Task: estimate the r²SCAN+rVV10 result for the reaction O-H* + SiH2I2 → O-SiH2I* + HI on amorphous SiO2 with 4.1 OH per nm² (1.45 nm² cell) (remark: one patch of a glass that a learned potential made; the slab has a lower form).
Answer: length of the new Si-O bond in the product 1.66 angstrom and length of the new H-O bond in the product 0.97 angstrom

Task: estimate the r²SCAN+rVV10 result for the reaction Si-H* + HfCp(OMe)3 → Si-OMe* + HfH(C5H5)(OMe)2 (HfCp(OMe)3 = (cyclopentadienyl)trimethoxohafnium) on 2×1-reconstructed Si(100) with both atoms of each dimer terminated by one H apiece (surface cell area 1.18 nm²).
Answer: length of the new Si-O bond in the product 1.65 angstrom